Calculated properties

Calculations on a surface Mg atom (bonded to 5 O, and to F of the adsorbate; 0.1 Å above the adsorbate-free surface's top heavy atom; one of 4 alike) beside the adsorbed product of the step WF6 → WF5* + F* on bare MgO(100) (coverage 0.71 per nm²) with r2SCAN+rVV10 (remark: the product may have lower forms) yield a min. Mg-O bond distance of 2.06 Å, a maximum Mg–O bond length of 2.23 Å and a Mg(surface)-F(adsorbate) bond distance of 2.02 Å.